trigonal TiMoCN (P31m, no. 157)
functional: DFT-PBEsol
elastic constant C33: 567.0 GPa
elastic constant C44: 125.2 GPa
Poisson's ratio (Hill average): 0.302
longitudinal speed of sound in a polycrystal: 8.102 km/s
transverse speed of sound in a polycrystal: 4.311 km/s
elastic Debye temperature: 652.8 K

rhombohedral Ca2AuP (R3m, no. 160)
functional: optB88-vdW
elastic constant C33: 63.42 GPa
elastic constant C44: 17.38 GPa
Poisson's ratio (Hill average): 0.308
longitudinal speed of sound in a polycrystal: 3.694 km/s
transverse speed of sound in a polycrystal: 1.946 km/s
elastic Debye temperature: 217.1 K

tetragonal LaV2Si2C (P4/mmm, no. 123)
functional: DFT-PBEsol
elastic constant C33: 267.8 GPa
elastic constant C44: 115.9 GPa
Poisson's ratio (Hill average): 0.210
longitudinal speed of sound in a polycrystal: 7.437 km/s
transverse speed of sound in a polycrystal: 4.505 km/s
elastic Debye temperature: 600.4 K

Sr3PtO4 (I4/mmm)
functional: DFT-PBEsol
elastic constant C33: 141.1 GPa
elastic constant C44: 8.49 GPa
Poisson's ratio (Hill average): 0.331

SnSiSe4 (I-4)
functional: DFT-PBEsol
elastic constant C33: 30.99 GPa
elastic constant C44: 18.57 GPa
Poisson's ratio (Hill average): 0.247
longitudinal speed of sound in a polycrystal: 2.591 km/s
transverse speed of sound in a polycrystal: 1.503 km/s
elastic Debye temperature: 163.3 K

Hf2ZrRh (P4/mmm)
functional: DFT-r2SCAN
elastic constant C33: 173.8 GPa
elastic constant C44: 68.70 GPa
Poisson's ratio (Hill average): 0.322
longitudinal speed of sound in a polycrystal: 4.175 km/s
transverse speed of sound in a polycrystal: 2.140 km/s
elastic Debye temperature: 264.4 K

trigonal WNbS2Se2 (P3m1, no. 156)
functional: rVV10
elastic constant C33: 60.12 GPa
elastic constant C44: 10.24 GPa
Poisson's ratio (Hill average): 0.269

tetragonal Y4AgZn (P4/mmm, no. 123)
functional: DFT-PBEsol
elastic constant C33: 81.18 GPa
elastic constant C44: 39.33 GPa
Drude plasma energy (mean over directions): 2.704 eV
Drude plasma energy (in the basal plane): 3.172 eV
Drude plasma energy (along c): 1.349 eV
resistivity times mean free path, ρλ (mean over directions): 16.72 10⁻¹⁶ Ω m²

tetragonal ordered Zn0.5Hg0.5Sn0.5Ge0.5P2 (I-4, no. 82)
functional: DFT-PBEsol
elastic constant C33: 108.4 GPa
elastic constant C44: 52.50 GPa
highest zone-centre vibration of the computed cell: 372.4 cm⁻¹
energy of mixing from Hg2SnGeP4 and Zn2SnGeP4 in the I-4 structure: -3.473 meV/atom
Poisson's ratio (Hill average): 0.272
longitudinal speed of sound in a polycrystal: 4.844 km/s

trigonal BaBiAsO6 (P312, no. 149)
functional: DFT (LDA)
elastic constant C33: 114.7 GPa
elastic constant C44: 38.92 GPa
Poisson's ratio (Hill average): 0.321
longitudinal speed of sound in a polycrystal: 4.925 km/s
transverse speed of sound in a polycrystal: 2.530 km/s
elastic Debye temperature: 342.7 K

rhombohedral NaYSSe (R3m, no. 160)
functional: DFT-PBEsol
elastic constant C33: 63.13 GPa
elastic constant C44: 24.87 GPa
Poisson's ratio (Hill average): 0.234
longitudinal speed of sound in a polycrystal: 4.603 km/s
transverse speed of sound in a polycrystal: 2.711 km/s
elastic Debye temperature: 312.4 K

tetragonal Nb3W2V (P4/mmm, no. 123)
functional: DFT-PBEsol
elastic constant C33: 337.2 GPa
elastic constant C44: 44.02 GPa
Poisson's ratio (Hill average): 0.374
longitudinal speed of sound in a polycrystal: 5.073 km/s
transverse speed of sound in a polycrystal: 2.276 km/s
elastic Debye temperature: 302.6 K

trigonal SnGeSi4 (P3m1, no. 156)
functional: DFT-r2SCAN
elastic constant C33: 173.3 GPa
elastic constant C44: 48.24 GPa
Poisson's ratio (Hill average): 0.231
Vickers hardness (empirical estimate): 7.764 GPa
longitudinal speed of sound in a polycrystal: 6.308 km/s
transverse speed of sound in a polycrystal: 3.733 km/s

tetragonal BaRh2Sn2 (I4/mmm, no. 139)
functional: DFT-PBEsol
elastic constant C33: 83.60 GPa
elastic constant C44: 43.38 GPa
Poisson's ratio (Hill average): 0.287
longitudinal speed of sound in a polycrystal: 3.827 km/s
transverse speed of sound in a polycrystal: 2.091 km/s
elastic Debye temperature: 242.7 K

tetragonal WPtCd (P4/nmm, no. 129)
functional: DFT-PBEsol
elastic constant C33: 216.9 GPa
elastic constant C44: 20.74 GPa
Poisson's ratio (Hill average): 0.367
longitudinal speed of sound in a polycrystal: 3.768 km/s
transverse speed of sound in a polycrystal: 1.729 km/s
elastic Debye temperature: 227.6 K

Ni2CuIn3 (P-3m1)
functional: HSE12s
elastic constant C33: 187.8 GPa
elastic constant C44: 41.04 GPa
Poisson's ratio (Hill average): 0.332
longitudinal speed of sound in a polycrystal: 4.334 km/s
transverse speed of sound in a polycrystal: 2.174 km/s
elastic Debye temperature: 290.7 K

hexagonal VPtGa (P6_3/mmc, no. 194)
functional: DFT-HSE06
remark: not the ground state; doubtful
elastic constant C33: 251.0 GPa
elastic constant C44: 19.79 GPa
Poisson's ratio (Hill average): 0.383
longitudinal speed of sound in a polycrystal: 4.653 km/s
transverse speed of sound in a polycrystal: 2.024 km/s
elastic Debye temperature: 280.0 K

trigonal RbGaAsH (P3m1, no. 156)
functional: DFT-PBEsol
elastic constant C33: 39.24 GPa
elastic constant C44: 22.12 GPa
Poisson's ratio (Hill average): 0.234
longitudinal speed of sound in a polycrystal: 3.843 km/s
transverse speed of sound in a polycrystal: 2.264 km/s
elastic Debye temperature: 265.6 K

tetragonal silver metaborate (I-42d, no. 122)
functional: DFT-PBEsol
elastic constant C33: 271.1 GPa
elastic constant C44: 95.02 GPa
Poisson's ratio (Hill average): 0.323
longitudinal speed of sound in a polycrystal: 6.848 km/s
transverse speed of sound in a polycrystal: 3.504 km/s
elastic Debye temperature: 559.6 K

trigonal Na2ThP2 (P-3m1, no. 164)
functional: DFT-PBEsol
elastic constant C33: 60.79 GPa
elastic constant C44: 30.22 GPa
Poisson's ratio (Hill average): 0.240
longitudinal speed of sound in a polycrystal: 4.411 km/s
transverse speed of sound in a polycrystal: 2.581 km/s
elastic Debye temperature: 295.3 K

PtAlO2 (R-3m)
functional: DFT-HSE06
elastic constant C33: 774.5 GPa
elastic constant C44: 79.03 GPa
Poisson's ratio (Hill average): 0.276
longitudinal speed of sound in a polycrystal: 6.349 km/s
transverse speed of sound in a polycrystal: 3.534 km/s
elastic Debye temperature: 538.5 K

tetragonal MgLaZnIn2 (I4mm, no. 107)
functional: DFT-PBEsol
elastic constant C33: 78.03 GPa
elastic constant C44: 42.88 GPa
Drude plasma energy (mean over directions): 3.826 eV
Drude plasma energy (in the basal plane): 4.366 eV
Drude plasma energy (along c): 2.404 eV
resistivity times mean free path, ρλ (mean over directions): 24.28 10⁻¹⁶ Ω m²

rhombohedral ScGeSbTe4 (R3m, no. 160)
functional: DFT (LDA)
elastic constant C33: 61.18 GPa
elastic constant C44: 38.59 GPa
Poisson's ratio (Hill average): 0.237

trigonal Sc2HfN3 (P-3m1, no. 164)
functional: DFT-PBEsol
elastic constant C33: 457.7 GPa
elastic constant C44: 182.6 GPa
Drude plasma energy (mean over directions): 5.383 eV
Drude plasma energy (in the basal plane): 5.741 eV
Drude plasma energy (along c): 4.586 eV
resistivity times mean free path, ρλ (mean over directions): 14.55 10⁻¹⁶ Ω m²

hexagonal MgNiP (P6_3/mmc, no. 194)
functional: DFT-PBEsol
elastic constant C33: 105.7 GPa
elastic constant C44: 21.98 GPa
Poisson's ratio (Hill average): 0.327
longitudinal speed of sound in a polycrystal: 6.105 km/s
transverse speed of sound in a polycrystal: 3.098 km/s
elastic Debye temperature: 422.5 K

tetragonal HfWCu (P4/nmm, no. 129)
functional: DFT-PBEsol
elastic constant C33: 288.2 GPa
elastic constant C44: 83.20 GPa
Poisson's ratio (Hill average): 0.306
longitudinal speed of sound in a polycrystal: 4.513 km/s
transverse speed of sound in a polycrystal: 2.385 km/s
elastic Debye temperature: 315.8 K

tetragonal ordered Cd0.25Zn0.75O (P-4m2, no. 115)
functional: DFT-PBEsol
elastic constant C33: 161.3 GPa
elastic constant C44: 42.35 GPa
Poisson's ratio (Hill average): 0.397
longitudinal speed of sound in a polycrystal: 5.377 km/s
transverse speed of sound in a polycrystal: 2.222 km/s
elastic Debye temperature: 320.3 K

tetragonal BaCaSb (P4/nmm, no. 129)
functional: DFT-r2SCAN
elastic constant C33: 53.74 GPa
elastic constant C44: 3.13 GPa
Poisson's ratio (Hill average): 0.351

tetragonal Zr2Ag3 (P4/nmm, no. 129)
functional: DFT-PBEsol
elastic constant C33: 187.4 GPa
elastic constant C44: 68.31 GPa
Poisson's ratio (Hill average): 0.350

tetragonal NbW2Pd3 (P4/mmm, no. 123)
functional: DFT-PBEsol
elastic constant C33: 397.1 GPa
elastic constant C44: 149.6 GPa
Drude plasma energy (mean over directions): 5.858 eV
Drude plasma energy (in the basal plane): 6.096 eV
resistivity times mean free path, ρλ (mean over directions): 9.133 10⁻¹⁶ Ω m²
resistivity times mean free path, ρλ (in the basal plane): 8.451 10⁻¹⁶ Ω m²

Ti3Zr3Au2 (R32)
functional: DFT-PBEsol
elastic constant C33: 211.7 GPa
elastic constant C44: 76.62 GPa
Poisson's ratio (Hill average): 0.292
longitudinal speed of sound in a polycrystal: 4.956 km/s
transverse speed of sound in a polycrystal: 2.686 km/s
elastic Debye temperature: 339.5 K

tetragonal Ti4WIn3 (P4/mmm, no. 123)
functional: DFT-PBEsol
elastic constant C33: 131.2 GPa
elastic constant C44: 83.71 GPa
Poisson's ratio (Hill average): 0.307
longitudinal speed of sound in a polycrystal: 4.772 km/s
transverse speed of sound in a polycrystal: 2.516 km/s
elastic Debye temperature: 320.4 K